DFT results

cubic NiSn<sub>2</sub>F<sub>6</sub> (Pa-3, cubic) was studied in r2SCAN+U, where its largest local moment equals 1.75 μB, its magnetization equals 0.00 T and its energy advantage of parallel spin alignment over the best alternative arrangement equals -1 meV per magnetic atom.
Within DFT-r2SCAN, monoclinic Rh<sub>2</sub>FeGa (P2<sub>1</sub>, monoclinic) is found to have a largest local moment of 3.39 μB, a magnetization of 0.91 T, a spin polarization ratio at the Fermi energy (absolute value) of 29 % and an energy advantage of parallel spin alignment over the best alternative arrangement of 23 meV per magnetic atom.
Within DFT-r2SCAN, Lu7HfV8O24 (Pm) (remark: the magnetic order is undecided) is found to have a net magnetization of 0.01 μ_B/atom.
hexagonal Nb<sub>4</sub>InB<sub>6</sub>S<sub>2</sub> (P-6m2, hexagonal) was studied in DFT-r2SCAN, where its density equals 6.25 g/cm^3, its formation energy ΔE<sub>cp</sub> relative to the most competing phases equals 11 meV per atom, its cohesive energy per atom equals 6.31 eV atom⁻¹ and its DOS at E<sub>F</sub> equals 0.30 per eV per atom.
V2AlB6 (P6/mmm) was studied in DFT-r2SCAN, where its density equals 4.46 g/cm^3, its cohesive energy per atom equals 6.07 eV atom⁻¹ and its DOS at E<sub>F</sub> equals 0.268 per eV per atom.
As measured, CeO2 (Fm-3m) has a density of 7132 kg/m³ (296 K). cubic CeO<sub>2</sub> was studied in DFT-r2SCAN, where its density equals 7.11 g/cm^3 and its cohesive energy per atom equals 6.94 eV atom⁻¹.
EuSbO4 (P21/c) was studied in DFT-r2SCAN, where its shear modulus μ equals 67 GPa and its modulus of elasticity equals 175 GPa.
Within DFT-r2SCAN, ZrSi2-type LuGe<sub>2</sub> is found to have a density of 8.88 g/cm^3, a formation energy ΔE<sub>cp</sub> relative to the most competing phases of 8 meV per atom, a cohesive energy per atom of 4.62 eV atom⁻¹ and a DOS at E<sub>F</sub> of 0.38 per eV per atom.
The point defect H<sub>i</sub> in trigonal CdSnI<sub>4</sub> (P-3m1, trigonal) was studied in r2SCAN+rVV10, against HSE06's band edges, where its defect donor level below the conduction band edge equals 1.38 eV, its acceptor transition level relative to the valence band maximum equals 0.88 eV, its depth of the defect's deepest level from the nearer band edge equals 0.88 eV and its formation energy of interstitial H⁺ with the Fermi level at the valence band maximum equals 1.10 eV.
hexagonal ThIrIn (P-62m, hexagonal) was studied in DFT-r2SCAN, where its net magnetization equals 0.00 μ_B/atom.
In experiments on CdSnO3 (R-3), the band gap is 3.07 eV (ilmenite). Within DFT-HSE06, ilmenite CdSnO<sub>3</sub> is found to have a calculated bandgap of 2.84 eV.
Within DFT-HSE06, BaTi2O5 (C2) is found to have a calculated E<sub>g</sub>^dir of 4.21 eV.
a (0001)-oriented trigonal Li<sub>2</sub>HfN<sub>2</sub> surface (P-3m1, trigonal) was studied in DFT-r2SCAN, where its ionisation energy equals 2.30 eV.
Within DFT-r2SCAN, Ta5B2C4 (P63/mmc) is found to have a density of 13.93 g/cm^3, a formation energy ΔE<sub>cp</sub> relative to the most competing phases of 23 meV per atom, a cohesive energy per atom of 8.20 eV atom⁻¹ and a DOS at E<sub>F</sub> of 0.32 per eV per atom.
orthorhombic Bi<sub>2</sub>Ge<sub>2</sub>S<sub>5</sub> (Pnma, orthorhombic) was studied in DFT-r2SCAN, where its ΔH<sub>f</sub> equals -0.31 eV atom⁻¹.
Within MS2, tetragonal CrTaO<sub>4</sub> (I4<sub>1</sub>md, tetragonal) is found to have a net magnetization of 0.00 μ_B/atom.
monoclinic BiAsO<sub>4</sub> (P2<sub>1</sub>/m, monoclinic) was studied in DFT-HSE06, where its net magnetization equals 0.00 μ_B/atom.
Within DFT-r2SCAN, the (110) surface of MgPd2Ga (Fm-3m) is found to have an E<sub>surf</sub> of 1.12 J m⁻².
orthorhombic CaCu<sub>2</sub>O<sub>4</sub> (Ccce, orthorhombic) was studied in r2SCAN, with faces that a learned potential relaxed and DFT didn't, where its E<sub>f</sub> (5 nm NP, from slabs relaxed by MLIP, not DFT) equals -1.336 eV atom⁻¹.
orthorhombic Pd<sub>4</sub>Au<sub>2</sub>Hg<sub>2</sub>Sb (Cmmm, orthorhombic) was studied in DFT-r2SCAN, where its net magnetization equals 0.00 μ_B/atom.
trigonal Cs<sub>5</sub>Y<sub>9</sub>CuAs<sub>3</sub>Se<sub>12</sub> (P321, trigonal) was studied in r2SCAN+rVV10, where its ΔH<sub>f</sub> equals -1.90 eV atom⁻¹.
Within r2SCAN+rVV10, KSbF5 (P1) is found to have a volume per atom of 16.1 Å3/atom.
triclinic MgNiSb<sub>2</sub>O<sub>7</sub> (P-1, triclinic) was studied in r2SCAN+U, where its net magnetization equals 0.00 μ_B/atom.
Within r2SCAN+rVV10, monoclinic ZrWMoO<sub>8</sub> (P2<sub>1</sub>, monoclinic) is found to have a shear modulus μ of 52 GPa and a modulus of elasticity of 128 GPa.
a (010)-oriented monoclinic LiSbO<sub>2</sub> surface (C2/c, monoclinic) was studied in DFT-r2SCAN, where its E<sub>surf</sub> equals 0.07 J m⁻².
hexagonal ZrNbC<sub>2</sub> (P6<sub>3</sub>/mmc, hexagonal) was studied in DFT-r2SCAN, where its calculated bandgap equals 0.00 eV.
The (001) surface of KIn6SbAs4Te2 (P-4m2) was studied in DFT-r2SCAN, where its E<sub>surf</sub> equals 0.23 J m⁻².
Within DFT-r2SCAN, the (21-31) surface of Sc2Co3Ga (R-3m) is found to have an E<sub>surf</sub> of 1.99 J m⁻².
CsSc6NiIr5Al2Te2 (P-4m2) was studied in DFT-r2SCAN, where its volume per atom equals 21.0 Å3/atom.
Within DFT-r2SCAN, Pd2IrAsTe2 (Pnma) is found to have an incompressibility of 120 GPa.
Within DFT-r2SCAN, tetragonal CaCoN (P4/mmm, tetragonal) is found to have a largest local moment of 1.36 μB, a magnetization of 0.00 T and an energy advantage of parallel spin alignment over the best alternative arrangement of -281 meV per magnetic atom.
Within DFT-HSE06, PdTi8Sn15O48 (Cmm2) is found to have a net magnetization of 0.00 μ_B/atom.